[r²SCAN] Al1 Mo1 O8 Re1 (Cm): magnetization M = 0.0 μB/atom
[rev-vdW-DF2] BeWO4 (I-4): magnetization M = 0.0 μB/atom
[r²SCAN] Al1 La2 O6 Sc1 (R-3): magnetization M = 0.0 μB/atom
[r²SCAN] Mg1 Ni1 Sn1 (Pnma): magnetization M = 0.0 μB/atom
[r²SCAN] Ba2 O5 Rb1 Ta1 (I4/mcm): magnetization M = 0.0 μB/atom
[PBE] cubic antiperovskite Ba3SbN: magnetization M = 0.0 μB/atom
[r²SCAN+rVV10] H1 Se1 Y1 (P-6m2): magnetization M = 0.0 μB/atom
[r²SCAN] Ir2 Si1 (Pnma): magnetization M = 0.0 μB/atom
[r²SCAN] C4 Cu1 Nd2 Ni1 (Pmm2) (remark: 4f moments left out): magnetization M = 0.0 μB/atom
[r²SCAN] BaIr2Ga2 (I4/mmm): magnetization M = 0.0 μB/atom
[r²SCAN] Ge2 Ru5 Ti1 V2 (R-3m): magnetization M = 0.0 μB/atom
[HSE06] Al4 C1 N2 O1 (Pm): magnetization M = 0.0 μB/atom
[r²SCAN+rVV10] NaAu2TaS4 (I-42m): magnetization M = 0.0 μB/atom
[r²SCAN] Os2 Si2 U1 (I4/mmm): magnetization M = 0.0 μB/atom
[r²SCAN] Co2 I1 Lu2 (P-6m2) (remark: the magnetic order is undecided): magnetization M = 0.6 μB/atom
[r²SCAN] Ir3 Mn2 Re1 (P4/mmm): magnetization M = 0.1 μB/atom
[r²SCAN+rVV10] La4InTe3 (Pm-3m): magnetization M = 0.0 μB/atom
[r²SCAN+rVV10] fluoroperovskite CsCaF3: magnetization M = 0.0 μB/atom
[r²SCAN+rVV10] K4GeSe4 (P-43n): magnetization M = 0.0 μB/atom
[r²SCAN] BaPdH (P21/c): magnetization M = 0.0 μB/atom
[r²SCAN] Ba1 Ir12 Lu11 (P4/mmm): magnetization M = 0.0 μB/atom
[BEEF-vdW] Ra3Pd8 (C2/m): magnetization M = 0.0 μB/atom
[r²SCAN] F6 Ga1 In1 (R-3): magnetization M = 0.0 μB/atom
[r²SCAN] cooperite (PtS): magnetization M = 0.0 μB/atom